DFT results

With DFT (PBEsol), we obtain for In6Al2P6SbAs (No. 8) an E_mix (ref. In3AlP3As and In3AlP3Sb, both Aem2) of 2.765 meV per atom.